Computed values

* monoclinic Zn₂PN₃ (space group Cc, no. 9): r2SCAN atomic volume 10.4 Å³ per atom
* tetragonal WFe₄B₂P (101) (space group I4/mcm, no. 140): r2SCAN specific surface energy 2.35 J m⁻²
* monoclinic CoNi₂Ge₂ (space group C2/m, no. 12): r2SCAN atomic volume 12.8 Å³ per atom
* orthorhombic InGaS₃ (space group Cmc2₁, no. 36): r²SCAN+rVV10 atomic volume 22.3 Å³ per atom
* tetragonal HfZnSi₂ (space group P4₂/mmc, no. 131): r2SCAN density 8.03 g cm⁻³, energy relative to competing phases 202 meV/atom, cohesive energy 4.52 eV per atom, density of states at the Fermi level 0.39 per eV per atom
* trigonal FeInGaAlO₆ (space group P3m1, no. 156): r²SCAN+U bulk modulus B 204 GPa
* Fe2Co5Ga (space group P4/mmm): r2SCAN formation energy -0.17 eV per atom
* orthorhombic LiSi₂N₃ (111) (space group Pbcn, no. 60): r2SCAN specific surface energy 2.21 J m⁻²
* rhombohedral ScMoO₃ (space group R3c, no. 161): r²SCAN+U largest altermagnetic splitting between spin-up and spin-down bands 0.20 eV, average AM spin splitting 0.037 eV, altermagnetic (AM) stabilisation energy ΔE = min(E_non-AM) − min(E_AM) 10.7 meV per magnetic atom
* rhombohedral SrSnN₂ (space group R3̄m, no. 166): r²SCAN+rVV10 bulk modulus B 146 GPa
* cubic AcCuO₃ (space group Pm3̄m, no. 221): r²SCAN+U formation energy -2.28 eV per atom
* trigonal InGeSb (space group P3₁, no. 144): r²SCAN+rVV10 density 5.64 g cm⁻³, energy relative to competing phases 89 meV/atom, cohesive energy 3.21 eV per atom, density of states at the Fermi level 0.01 per eV per atom
* monoclinic GeSb₂O₇ (space group C2/c, no. 15): r²SCAN+rVV10 calculated lowest direct bandgap 1.56 eV
* CaSc2Si2 (space group Cmce): PBEsol (remark: the magnetic order is undecided) largest atomic magnetic moment 0.05 Bohr magnetons, saturation magnetic polarisation J_s 0.01 T, Fermi-level spin polarization magnitude 4 %
* orthorhombic Mn₅Be₃Si₇ (space group Fmm2, no. 42): r2SCAN density 5.29 g cm⁻³, energy relative to competing phases 40 meV/atom, cohesive energy 4.25 eV per atom, density of states at the Fermi level 0.22 per eV per atom
* rhombohedral Sc₄As₃ (0001) (space group R3̄m, no. 166): r²SCAN+rVV10 specific surface energy 1.00 J m⁻²
* orthorhombic Ba₂WPN₅ (space group Pmc2₁, no. 26): r2SCAN density 5.66 g cm⁻³, energy relative to competing phases 55 meV/atom, cohesive energy 5.33 eV per atom
* tetragonal SrAl₂S₄ (strontium thioaluminate) (space group I422, no. 97): r2SCAN total magnetic moment per atom 0.00 μB/atom
* CuGa2O4 (space group Pmma): r²SCAN+U modulus of rigidity (G) 67 GPa, Young's modulus (Y) 180 GPa
* tetragonal AgGaO₂ (silver gallium oxide) (space group I4̄2d, no. 122): r2SCAN density 6.43 g cm⁻³, energy relative to competing phases 88 meV/atom, cohesive energy 4.18 eV per atom
* cubic NaFeCr₄S₈ (space group F4̄3m, no. 216): HSE06 total magnetic moment per atom 0.50 μB/atom
* Ni6CrO8 (space group Fm-3m): r²SCAN+U bulk modulus B 182 GPa
* cubic CoIrBe₂ (space group Fm3̄m, no. 225), ISPIN = 1: r2SCAN bulk modulus B 238 GPa
* Gd2Si2O7 (space group P21/c): r2SCAN (remark: not an altermagnet, but too close in energy to one to be ranked) maximum spin polarization of the current over all directions 0.00 %, largest altermagnetic splitting between spin-up and spin-down bands 0.00 eV, average AM spin splitting 0.000 eV